First-principles data

When BaCo2Si in P63/mmc (-2.4% biaxial strain in the (0001) plane) is calculated with PBEsol+DMFT, the max. long-lived d moment (PM state) is 0.376 μB, the max. instantaneous d moment is 1.382 μB and the m*/m_band is 1.595.
We ran PBEsol+DMFT on Co1 Fe1 Ti1 V1 in F-43m, no. 216 (remark: doubtful: differences from other cells or methods may come from unequal k-meshes, smearings or other settings) and found that its max. long-lived d moment (PM state) is 0.714 μB, its max. instantaneous d moment is 1.962 μB and its m*/m_band is 1.990.
We ran PBEsol+DMFT on Co3 Mo1 in P-6m2, no. 187 and found that its max. long-lived d moment (PM state) is 0.753 μB, its max. instantaneous d moment is 1.743 μB and its m*/m_band is 1.911.
We ran PBEsol+DMFT on Co4 Cu1 in I4/m, no. 87 and found that its max. long-lived d moment (PM state) is 0.952 μB, its max. instantaneous d moment is 1.654 μB and its m*/m_band is 2.691.
We ran PBEsol+DMFT on Co1 Fe1 Pt4 in P21/m, no. 11 and found that its max. long-lived d moment (PM state) is 2.750 μB and its max. instantaneous d moment is 2.925 μB.
We ran PBEsol+DMFT on As1 Mn1 W1 in P4/nmm, no. 129 (remark: not the ground state) and found that its max. long-lived d moment (PM state) is 2.840 μB and its max. instantaneous d moment is 3.168 μB.
We ran PBEsol+DMFT on Ca1 Ge2 Rh3 in P6/mmm, no. 191 (-3% [0001] uniaxial strain) and found that its max. long-lived d moment (PM state) is 0.000 μB, its max. instantaneous d moment is 1.119 μB and its m*/m_band is 1.070.
We ran PBEsol+DMFT on Mn1 Mo3 Se8 in R-3m, no. 166 (in the Cr3MnSe8 lattice) and found that its max. long-lived d moment (PM state) is 3.301 μB and its max. instantaneous d moment is 3.526 μB.